Calculated properties

MnFePtNi5 (Amm2, No. 38), uniaxially strained by +2% along [100] / r²SCAN / net magnetic moment: 1.3 μB/atom